First-principles data

r²SCAN predicts that Li6Te2S in I4/mmm has a hole mass (in the ab plane) of 0.60 m_e and a hole mass (along c) of 1.3 m_e.

r²SCAN predicts that Tb9Sb5O5 in P4/n has an interband ε2 (0.5 eV) of 9.3, an interband ε2 (0.75 eV) of 2.6, an interband ε2 (1 eV) of 1.9, an interband ε2 (1.25 eV) of 1.7, an interband ε2 (1.5 eV) of 2.6 and an interband ε2 (2 eV) of 5.0.

r²SCAN gives LaScGe2O7 in C2 a bulk modulus of 123 GPa.

r²SCAN gives CoPd8 in I4/mmm a magnetisation of 0.42 T and a spin polarisation at Fermi level of -48 %.

r²SCAN gives BaPd5Sb3 in Cmcm an electrons per atom (filled shells, Ba 5p) of 6.0, a band centre from the Fermi level (filled shells, Ba 5p) of -13.99 eV, an electrons per atom (filled shells, Pd 4d) of 9.4, a band centre from the Fermi level (filled shells, Pd 4d) of -3.20 eV, an electrons per atom (filled shells, Sb 5s) of 1.6 and a band centre from the Fermi level (filled shells, Sb 5s) of -10.02 eV.

r²SCAN gives CrSbSe in P213 a theoretical band gap of 0.74 eV.

r²SCAN gives Pt5Au3 in Pmmm a mean interband ε2 from 800 to 2500 nm of 48.

r²SCAN predicts that Na3Li3HgCl8 in R-3m has a formation energy of -1.81 eV per atom.